Calculated properties

Experiment gives KBr (Fm-3m) a band gap of 7.5 eV (rock-salt, approximate).
Q: What does PBE0@PBE give for rock-salt KBr [Fm-3m]?
A: The computed band gap is 6.42 eV.

Q: What does r2SCAN give for B1 zirconium(IV) carbide?
A: The density of states within about 0.2 eV of the Fermi level is 0.134 states/eV per atom.

Task: estimate the LAK result for SnSi3 [P3m1] (+1% biaxial strain in the (0001) plane).
Answer: energy relative to the unstrained cell 2.673 meV/atom and mean in-plane stress, positive in tension 1.774 GPa

Task: estimate the MACE-MPA-0 (machine-learned potential) result for tetragonal TiNbCAs [P4/mmm].
Answer: elastic constant C44 64.54 GPa, Poisson's ratio (Hill average) 0.294, longitudinal speed of sound in a polycrystal 6.905 km/s, transverse speed of sound in a polycrystal 3.727 km/s and elastic Debye temperature 512.9 K

Task: estimate the PET-OMAD-S (machine-learned potential) result for cubic lutetium dihydride.
Answer: shear modulus (Hill average) 98.32 GPa, Young's modulus (Hill average) 226.8 GPa, elastic constant C11 236.2 GPa, elastic constant C12 45.38 GPa, elastic constant C44 100.3 GPa and Poisson's ratio (Hill average) 0.153

Q: What does r2SCAN give for rhombohedral HfNbB₂ [R-3m]?
A: The lowest optical phonon at the zone centre (negative if imaginary) is 181.4 cm⁻¹.

Task: estimate the PBE result for cubic TaWTi₂ [Fm-3m].
Answer: computed band gap 0.00 eV

Q: What does PET-OMAD-S (machine-learned potential) give for MgZnO2 [R-3m] (-1.6% uniaxial strain along [1-100])?
A: The energy relative to the unstrained cell is 1.943 meV/atom and the uniaxial stress, positive in tension is -4.147 GPa.

Q: What does TPSS give for wurtzite germanium carbide (at 1.5 GPa)?
A: The computed smallest direct gap is 3.044 eV.

Task: estimate the PET-OMAD-S (machine-learned potential) result for tetragonal HfCo₂Si₂ [I4/mmm].
Answer: elastic constant C44 111.3 GPa, Poisson's ratio (Hill average) 0.268, longitudinal speed of sound in a polycrystal 6.020 km/s, transverse speed of sound in a polycrystal 3.388 km/s and elastic Debye temperature 477.6 K

In the lab, CoB (Pnma) shows a Debye temperature of 696 K (calorimetric, low-temperature specific heat).
Task: estimate the PBEsol result for cubic CoB (cobalt monoboride) [Pm-3m].
Answer: elastic constant C44 124.3 GPa, Poisson's ratio (Hill average) 0.322, longitudinal speed of sound in a polycrystal 8.301 km/s, transverse speed of sound in a polycrystal 4.255 km/s and elastic Debye temperature 728.2 K

Q: What does MACE-MPA-0+D3(BJ) (machine-learned potential) give for trigonal GaBP₂ [P3m1]?
A: The lowest optical phonon at the zone centre (negative if imaginary) is 121.7 cm⁻¹.